Computed values

At the MS2 level, W replacing Mo (W_Mo) (next to 4 S and 2 Se) in triclinic ordered MoS₁.₅Se₀.₅ [P1̄, No. 2] (sublattice concentration 1/8) (remark: doubtful: it includes the strain energy of another functional's geometry) shows a substitution energy of 0.23 eV.
At the r²SCAN level, Bi replacing Se (Bi_Se) in rhombohedral K₂CdSe₂O₆ [R3̄m, No. 166] (sublattice concentration 1/8) shows a substitution energy of 2.22 eV.
At the vdW-DF-cx level, Te replacing S (Te_S) (site 5 of 5) in trigonal Hf₃S₅Se [P3m1, No. 156] (sublattice concentration 1/20) (remark: doubtful: it includes the strain energy of another functional's geometry) shows a substitution energy of 1.51 eV.
According to PBE, P replacing S (P_S) (8-fold site) in tetragonal RbCu₄S₃ [P4/mmm, No. 123] (sublattice concentration 1/12) (remark: doubtful: it includes the strain energy of another functional's geometry) has a substitution energy of 0.08 eV.
At the optB88-vdW level, Bi replacing Te (Bi_Te) (site 3 of 3) in triclinic ordered Sb₂S₁.₅Te₁.₅ [P1, No. 1] (sublattice concentration 1/9) (remark: doubtful: it includes the strain energy of another functional's geometry) shows a substitution energy of 0.61 eV.
According to LDA, Al replacing Si (Al_Si) (next to 1 Ge and 3 Si) in trigonal ordered Ge₀.₂₅Si₀.₇₅ [P3m1, No. 156] (sublattice concentration 1/27) has a substitution energy of 0.59 eV.
At the PBE+D3(BJ) level, vanadium replacing Ta in trigonal TaWS₃Se [P3m1, No. 156] (sublattice concentration 1/4) shows a substitution energy of 0.31 eV.
According to PBE+D3(BJ), Cl replacing S (Cl_S) in trigonal ZrSnSSe₃ [P3m1, No. 156] (sublattice concentration 1/4) has a substitution energy of -0.22 eV.
According to PBEsol, Cd replacing Li (Cd_Li) (site 2 of 6) in trigonal Li₃Mg₂ [P3m1, No. 156] (sublattice concentration 1/24) has a substitution energy of -0.66 eV.
According to PET-MAD-S 1.6 (machine-learned potential), S substituting for Sb in InAlSb2 [P-4m2] (1 in 16) has a substitution energy of -0.55 eV.
At the PBE level, Ta replacing Ti (Ta_Ti) in monoclinic TiSe₂O₆ [P2₁/c, No. 14] (sublattice concentration 1/4) shows a substitution energy of 0.88 eV.
At the PBEsol level, Sb replacing Ge (Sb_Ge) (site 4 of 9) in rhombohedral ordered Ge₀.₉Si₀.₁ [R3m, No. 160] (sublattice concentration 1/36) (remark: doubtful: it includes the strain energy of another functional's geometry) shows a substitution energy of 0.71 eV.
According to PET-OMat-S (machine-learned potential), P replacing S (P_S) (site 1 of 3) in monoclinic Ta₂PdS₆ [C2/m, No. 12] (sublattice concentration 1/18) (remark: doubtful: it includes the strain energy of another functional's geometry) has a substitution energy of 1.70 eV.
According to WC, Ga replacing In (Ga_In) in cubic LuAu₂In [Fm3̄m, No. 225] (sublattice concentration 1/8) (remark: doubtful: it includes the strain energy of another functional's geometry) has a substitution energy of 0.17 eV.
At the LAK level, F substituting for N (next to 3 Ti and 3 Zr) in HfZrTiN3 [P3m1] (1 in 12) (remark: doubtful: it includes the strain energy of another functional's geometry) shows a substitution energy of -0.11 eV.
At the PBE level, Ta replacing Ti (Ta_Ti) in trigonal TiNi₃As₄ [P3̄m1, No. 164] (sublattice concentration 1/4) (remark: doubtful: it includes the strain energy of another functional's geometry) shows a substitution energy of 0.91 eV.
At the PET-OMat-S (machine-learned potential) level, Ca replacing La (Ca_La) in hexagonal LaRu₃Si₂ [P6/mmm, No. 191] (sublattice concentration 1/6) (remark: doubtful: this method may have relaxed the cell to another structure than the given one) shows a substitution energy of 1.03 eV.
At the PBEsol level, Cl substituting for S in RbLiS [P4/nmm] (1 in 8) shows a substitution energy of 0.16 eV.
At the PET-OMat-S (machine-learned potential) level, Ru substituting for Fe in FePd [R-3m] (1 in 16) shows a substitution energy of 0.70 eV.
At the r²SCAN level, Zn replacing Si (Zn_Si) (site 2 of 2) in trigonal Pd₂Si [P31m, No. 157] (sublattice concentration 1/9) (remark: doubtful) shows a substitution energy of 1.21 eV.
At the PBE level, Cd substituting for Tl in TlBi2 [P6/mmm] (1 in 12) shows a substitution energy of 0.16 eV.
At the SevenNet-0 (machine-learned potential) level, Zn replacing Ag (Zn_Ag) in rock-salt AgCl [Fm3̄m, No. 225] (sublattice concentration 1/16) shows a substitution energy of -1.01 eV.
According to MACE-MPA-0 (machine-learned potential), Al replacing Sn (Al_Sn) (site 1 of 3) in monoclinic ordered Sn₁.₅Ge₀.₅SiN₄ [Pm, No. 6] (sublattice concentration 1/6) has a substitution energy of -2.28 eV.
According to r²SCAN, W replacing Hf (W_Hf) in monoclinic ordered Hf₀.₂₅Ti₀.₇₅Si [Pm, No. 6] (sublattice concentration 1/4) (remark: doubtful: it includes the strain energy of another functional's geometry) has a substitution energy of 1.73 eV.
According to PBEsol, Mg replacing Sb (Mg_Sb) (site 1 of 3) in monoclinic BiSb₃Se₆ [Cm, No. 8] (sublattice concentration 1/9) (remark: doubtful: it includes the strain energy of another functional's geometry) has a substitution energy of -1.57 eV.
According to PBE, Co substituting for Ni in PtNiSi2 [Pmn21] (1 in 8) has a substitution energy of -0.20 eV.
According to PBEsol, Sn replacing Nb (Sn_Nb) (site 2 of 2) in monoclinic LaYNb₂O₈ [C2, No. 5] (sublattice concentration 1/4) has a substitution energy of 6.38 eV.
According to PET-MAD-S 1.6 (machine-learned potential), As substituting for Sb (5-fold site) in ThSb2 [Cmme] (under +1.5% of biaxial strain in the (110) plane, 1 in 16) has a substitution energy of -0.41 eV.
At the PBE level, Ta replacing W (Ta_W) in trigonal NbWSe₃Te [P3m1, No. 156] (sublattice concentration 1/4) (remark: doubtful: it includes the strain energy of another functional's geometry) shows a substitution energy of -1.10 eV.
According to PBEsol, Mg replacing In (Mg_In) in rhombohedral InFe₃O₆ [R3, No. 146] (sublattice concentration 1/4) has a substitution energy of -2.11 eV.
According to PBE, Co substituting for Ru in LaRu2Al2B [P4/mmm] (1 in 8) has a substitution energy of 0.59 eV.
According to PBEsol, Si substituting for Ga in wurtzite GaP [P63mc] (under -0.75% of biaxial strain in the (0001) plane, 1 in 18) has a substitution energy of 1.25 eV.